Calculated properties

Compound	Symmetry	System	Theory	Remark	Result
low-cristobalite SiO$_{2}$(101) (single-silanol coverage: 4.9 nm⁻²)	-	band of the O-H stretch of hydrogen-bonded OH bonded to Si and Zr (one mode per cell) at the reacting site after the step O-SiMe3* + ZrCl4 → O-ZrCl3* + SiMe3Cl (earlier: SiMe3(NMe2) binds at O-H and loses NMe2 as HNMe2), 1.6 nm² cell	r²SCAN+rVV10	the product may have lower forms	mean length of the stretching bonds 0.976 Å; Cartesian force constant between the bond's two atoms (along the bond) 43.6 eV/Å²; hydrogen-bond length from H to O 2.18 Å
reaction (MeCp)* → cyclo[C(CH2)CHCHCHCH]* + H* on Si-terminated HfSi(210) (axes b < c < a)	-	-	harmonic transition-state theory on RPBE//rev-vdW-DF2	-	log10 of the forward rate constant in s⁻¹ (200 °C) 0.0; log10 of the forward rate constant in s⁻¹ (300 °C) 2.1; log10 of the forward rate constant in s⁻¹ (400 °C) 3.7; log10 of the backward rate constant in s⁻¹ (300 °C, per site at unit coverages) 6.5
a regular In-O bond near the interface of Al2O3 on cation-terminated In0.5Ga0.5As(001)	-	0.5 Å into the amorphous Al2O3 from interface 1, the upper cation-terminated (001) face of In0.5Ga0.5As against Al2O3, total charge 0, reaction: In-O + H2O → In-OH + H-O	HISS	one path at one site in one model; the products have a lower arrangement; not checked against measurements	reverse barrier 0.74 eV; reaction energy (final less initial state) -0.26 eV
C	Fd-3m	Al on C's site next to N on C's site, charge -1, Cs symmetry, atom: the defect's N, with 2 C and 1 Al as neighbours	DFT-r2SCAN	-	single-atom (Einstein) wavenumber (stiffest axis, with all other atoms held) 1057 cm-1; single-atom (Einstein) wavenumber (middle axis, with all other atoms held) 1001 cm-1; single-atom (Einstein) wavenumber (softest axis, with all other atoms held) 669 cm-1
titanium disilicide (TiSi$_{2}$)	Cmcm	Bi in solid solution, rich limits set by the pure elements or spontaneous vacancies, ignoring other compounds	DFT-r2SCAN	this method missed its lab check	equilibrium activation energy of diffusion by Si vacancies, from its most stable site (Ti-rich) 0.36 eV; equilibrium activation energy of diffusion by Si vacancies, from its most stable site (Si-rich) 1.07 eV
amorphous phase of Si$_{2}$N$_{2}$O	-	reaction Si-O + H2S → Si-SH + H-O of one molecule with one Si-O bond, at one 1.63 Å bond picked for a low transition state, with the attacked Si bonded to 3 O and 1 N, and the leaving O to 2 Si at an angle of 122° to the bond	r²SCAN+rVV10	this method missed its lab check on reaction energies; a learned potential made the glass; the attacked bond doesn't fully break	free energy of reaction (each gas at 1 bar, 25 °C) 0.92 eV; free energy of reaction (each gas at 1 bar, 400 °C) 1.55 eV; free energy of reaction (each gas at 1 bar, 900 °C) 2.35 eV
amorphous In-Zn mixed oxide with a molar In-to-Zn ratio of 1:3	-	Zn atom (with a share of the trapped electrons; neighbours O at 1.92, 1.99 and 2.13 Å; nearest metal Zn at 2.39 Å; 1.83 Å from the defect) at an O vacancy with one H 3.9 Å away (charge -1; as H on metal; the missing O was bonded to 1 In and 3 Zn; the metals nearest to the vacant site are Zn at 1.5 Å, Zn at 1.7 Å, Zn at 1.8 Å, Zn at 2.6 Å and Zn at 2.9 Å)	r²SCAN ΔSCF	not checked against measurements; a learned potential made the glass; metals trap two of the electrons, and in HSE06 such forms are almost never as stable as charge +1; without the cell's charged background, about 0.2 eV higher per unit of positive charge	core-level Zn 2p binding-energy shift (relative to its element's mean in the defect-free film) 0.30 eV
titanium (Ti)	P6$_{3}$/mmc	Pb replacing Ti at the peak of the γ-surface path for a 1/3[-12-10] displacement on (10-10)	DFT-r2SCAN	this method probably overstates the magnetism	distance from Pb to its nearest atom (on the site nearest the fault plane) 2.84 Å; distance from Pb to its nearest atom (far from the fault) 2.924 Å
gas-phase dissociation Ti(NHtBu)(OMe)3 → Ti(NHtBu)(OMe)2 + OCH3	-	-	PBE0-D3(BJ)//ωB97X-D3(BJ)	not checked against measurements	bond dissociation energy at 0 K 3.90 eV
In-Ga-Zn oxide (amorphous, 3:1:1 metal atomic ratio)	-	O atom (bonded to 4 In; 3.89 Å from the defect) at an O vacancy (charge +2; the missing O was bonded to 3 In; nearest metals In at 2.2 Å, In at 2.5 Å, In at 3.1 Å, Ga at 3.5 Å and In at 3.5 Å)	DFT-r2SCAN	such values missed their lab check; a learned potential made the glass	quadrupole coupling C_Q of ¹⁷O -2.50 MHz; field-gradient asymmetry η 0.64
β-Si$_{3}$N$_{4}$(0001) covered with NH$_{2}$ (6.0 nm⁻²) and NH (6.0 nm⁻²)	-	band of the torsion of NH2 bonded to Hf (mixed with the wag of NH2 bonded to Hf; rock of NH2 bonded to Hf; one mode per cell) at the reacting site after the step N-Hf(NH2)(NEtMe)2* + NH3 → N-Hf(NH2)2(NEtMe)* + HNEtMe (earlier: Hf(NEtMe)4 binds at N-H and loses NEtMe as HNEtMe, then NH3 replaces the grafted group's NEtMe with NH2, releasing HNEtMe), 1.5 nm² cell	r²SCAN+rVV10	the product may have lower forms; less sure, as it couples to atoms that were held	share of the named motion in the band 47 %
initially bare amorphous InGaZnO4, after replacing 3.4 O per nm² by 2 F each	-	removal of one surface atom as GaF3(g), 1.16 nm² cell	RPBE//r²SCAN+rVV10	not checked against measurements; a rebuilt layer, which a real surface needn't reach; an upper bound; one patch of a glass that a learned potential made	removal energy (at the easiest site found, with any ligands taken from the surface) 4.34 eV
Sc(MeCp)3 adsorbed on Sc/Si-terminated ScSi(010) (axes c < a < b)	-	-	rev-vdW-DF2	an adsorbed state has a lower form, perhaps behind a barrier	shortest bond from adsorbate C to surface Sc 2.52 Å; shortest bond from adsorbate H to surface Sc 2.13 Å; longest Sc-C bond length within the adsorbate 2.63 Å; longest C-C bond length within the adsorbate 1.50 Å
the aqueous cleavage of the Y-O bond of Y(OH)F(H2O)-OY(OH)2(H2O) (a cluster model of Y2O3) by water	-	3 further explicit waters, in pure water, hydrolysis	ωB97M-V/SMD//B3LYP-D4	this method missed its lab check; the metal has fewer neighbors than in many solids, so may react far more easily than its film; the metal may hold too few waters; ωB97M-V's barriers on metals are below measured ones; forms with a further bridge, which can be much lower, were left out	Gibbs energy barrier at 25 °C (largest rise from the reactants or any minimum reached first) 36.6 kJ/mol; log10 of the Eyring rate per bond in s⁻¹ (25 °C, in pure water) 6.4
In-Ga-Zn oxide (amorphous, 2:1:3 metal atomic ratio)	-	Zn atom (bonded to 5 O; 3.12 Å from the defect) at an O vacancy holding one H (charge +1; as H on metal; the missing O was bonded to 4 In; nearest metals In at 2.1 Å, In at 2.2 Å, In at 2.4 Å, In at 2.7 Å and Zn at 3.0 Å)	LAK on r²SCAN geometries	such values missed their lab check; a learned potential made the glass	quadrupole coupling C_Q of ⁶⁷Zn 9.2 MHz
alpha-aluminium oxide	-	defect pair of a C substitutional on Al and a La substitutional on Al, charge -2, spin 1/2, about C1 symmetry, nucleus: C with 2 O at 1.41 to 1.43 Å, 1 Al at 2.11 Å and 1 La at 2.78 Å, part of the defect and with the most spin	r²SCAN on HSE06 geometries	-	net spin on the atom (in its Voronoi cell) 0.722 electrons
cubic gallium(III) phosphide	-	Mn substitutional on Ga, charge 0, spin 2, about C3v symmetry, nucleus: Ga with 4 P at 2.33 to 2.36 Å, 3.9 Å from the atom with the most spin, mean of 6 alike	DFT-HSE06	-	net spin on the atom (in its Voronoi cell) 0.013 electrons; net s spin on the atom (in its PAW sphere) 0.004 electrons; net p spin on the atom (in its PAW sphere) 0.007 electrons; net d spin on the atom (in its PAW sphere) 0.001 electrons
cobalt disilicide (CoSi$_{2}$)	Fm-3m	He at a vacancy trap on the Co sublattice, He next to 8 Si and 5 Co, including the vacancy's formation, He taken from He gas, removed Co referred to the pure element	r²SCAN+rVV10 on rescaled r²SCAN geometries	not checked against measurements; a site further from the vacancy may bind it more	solution energy (without zero-point energy) 4.15 eV; solution energy (with zero-point energy from r2SCAN) 4.28 eV
bare Ir(111)	-	band of the C-C stretch of CH bonded to two C and Ir (mixed with the bend of CH bonded to two C and Ir; the 2nd highest in wavenumber of 3 such; one mode per cell) at the reacting site after the step RuCp2 → Ru(C5H5)* + C5H5*, 1.0 nm² cell	rev-vdW-DF2	such values missed their lab check in r2SCAN+rVV10; the product may have lower forms	harmonic wavenumber 1242 cm-1
reaction [CH3][N]1[SiH]2[N]([CH3])[C]12[CH3]* → cyclo[C(CH3)N(CH3)SiHN(CH3)]* on Ni/Si-terminated NiSi(010) (axes b < a < c)	-	-	RPBE//rev-vdW-DF2	it probably has a faster way to split; an earlier saddle may be higher; further bonds break past the saddle; the top lies below the separated reactants or products	energy of the transition state relative to the gas-phase reactant -1.54 eV
monoclinic zirconium oxide	P2$_{1}$/c	defect pair of a F substitutional on O and an Y substitutional on Zr, charge +1, spin 1/2, on the O site with 3 Zr at a mean 2.09 Å, about C1 symmetry, nucleus: Zr with 7 O at 2.06 to 2.27 Å, 4.3 Å from the atom with the most spin	DD-PBE0 on HSE06 geometries	the isotropic part is numerically unsure by about 3 MHz; the isotropic part lacks core polarization	isotropic ⁹¹Zr hyperfine coupling a -1.71 MHz
4H-silicon carbide	P6$_{3}$mc	defect pair of a Cl substitutional on C and a Ga substitutional on Si, 4H polytype, charge -1, spin 1/2, on the hexagonal site of C and the hexagonal site of Si, about C1 symmetry, nucleus: Si with 3 C at 1.83 to 1.84 Å, 1 Cl at 2.45 Å and 3 Si at 2.63 to 2.64 Å, with the most spin	DFT-HSE06	the isotropic part lacks core polarization	principal ²⁹Si hyperfine value (smallest in size) -63.7 MHz; principal ²⁹Si hyperfine value (middle in size) -63.8 MHz; principal ²⁹Si hyperfine value (largest in size) -194 MHz
gaseous CrO2H(NMe2)	-	name: (dimethylamido)hydridodioxochromium	ωB97X-D3(BJ)	-	O-Cr-O angle 117 degrees
C_i near SiO$_{2}$ on polar-face 4H-SiC (model 3)	-	1.9 Å into the 4H-SiC from interface 1, the Si face, (0001), of 4H-SiC against SiO2, bonded to 1 C + 2 Si at charge +2, bonded to 4 Si at charge -2, Fermi level at the VBM of 4H-SiC, against graphite	HISS	one site in one model; the defect moves or rebonds away from this site; its depth differs with its charge; not checked against measurements	formation energy (charge -1) 8.26 eV; formation energy (charge -2) 11.71 eV
amorphous In-Zn mixed oxide with a molar In-to-Zn ratio of 1:2	-	O atom (bonded to 2 In and 2 Zn; 3.12 Å from the defect) at interstitial H (charge +1; as a hydroxyl; nearest metals Zn at 2.4 Å, Zn at 2.5 Å, Zn at 2.5 Å, In at 2.6 Å and Zn at 2.6 Å)	DFT-r2SCAN	such values missed their lab check; a learned potential made the glass	quadrupole coupling C_Q of ¹⁷O 1.64 MHz; field-gradient asymmetry η 0.28
amorphous In-Ga-Zn oxide (In:Ga:Zn = 5:1:3)	-	O atom (bonded to 4 In; 3.54 Å from the defect) at interstitial H (charge -1; as a hydroxyl; nearest metals In at 2.5 Å, In at 2.6 Å, In at 2.6 Å, Ga at 2.7 Å and Zn at 3.0 Å)	DFT-r2SCAN	not checked against measurements; a learned potential made the glass; it may ionize in a larger cell; metals trap two of the electrons, and in HSE06 such forms are almost never as stable as charge +1; without the cell's charged background, about 0.2 eV higher per unit of positive charge; with the core hole its sign may differ	initial-state O 1s binding-energy shift (relative to its element's mean in the defect-free film) 0.06 eV; initial-state O 1s binding-energy shift (relative to the same atom without the defect) -0.14 eV
gaseous BH(NMe2)	-	name: (dimethylamido)hydridoboron	binary-encounter-Bethe (BEB) theory on G0W0 levels//ωB97X-D3(BJ)	not checked against measurements	electron energy at the peak of the ionization cross section 72 eV
wurtzite gallium(III) nitride	-	defect pair of a Mg substitutional on Ga and a Mn substitutional on Ga, charge +1, spin 1, about Cs symmetry, nucleus: Ga with 4 N at 1.92 to 2.03 Å, 3.2 Å from the atom with the most spin, mean of 2 alike	PBEsol on HSE06 geometries	the isotropic part lacks core polarization	isotropic ⁶⁹Ga hyperfine coupling a 26.3 MHz; axial ⁶⁹Ga hyperfine coupling b (A∥ = a + 2b) 2.46 MHz
ordered Mg$_{0.25}$Zn$_{0.75}$Se	P-43m	In substitutional on Zn, an ordered alloy, with the pure elements as reservoirs	rev-vdW-DF2 with HSE06 band edges	not checked against measurements	formation energy with Fermi level in mid gap 0.46 eV; most stable charge with Fermi level in mid gap 1 e
an O vacancy near the interface of Al2O3 on In-terminated InP(001)	-	1.1 Å into the amorphous Al2O3 from interface 1, the upper cation-terminated (001) face of InP against Al2O3, at a site bonded to 2 Al + 1 In	HISS	one site in one model; a lower structure may be missing; the same calculation in HSE06 missed its lab check	transition level above valence band of InP (+2/+1) 1.10 eV
hexagonal La$_{2}$O$_{3}$(0001) hydroxylated to 10.0 OH/nm²	-	reaction O-TiCl3* + H2O → O-TiCl2(OH)* + HCl (co-reactant's ligand exchange; following O-H* + TiCl4 → O-TiCl3* + HCl; the grafted Ti is bonded to one O and two OH of the surface), 1.20 nm² cell	ωB97M-V//r²SCAN+rVV10	not checked against measurements	adsorption energy before reaction (negative if bound) -0.91 eV; reaction energy (from the separated reactants to the separated products) 0.51 eV; reaction energy (from the separated reactants to the adsorbed products, before desorption) 0.01 eV; desorption energy of the gaseous product 0.50 eV
orthorhombic (Pca2_1) HfO$_{2}$(111) ferroelectric capacitor with Ru(0001) electrodes at zero bias	-	6 cation planes thick, hcp Ru strained to fit the film, abrupt single-domain model, polarization counted from cubic fluorite, polarized from bottom to top, with one O vacancy just under cation plane 3 from the bottom (by its place in the cubic fluorite), on a site that is threefold in the bulk, one per 45 Å², neutral cell	r²SCAN+rVV10	not checked against measurements	vacancy formation energy (relative to O2 at 0 K, uncorrected) 6.89 eV; number of electrons that the defect gives the bottom electrode's own atoms (Bader) 0.14; number of electrons that the defect gives the top electrode's own atoms (Bader) 0.08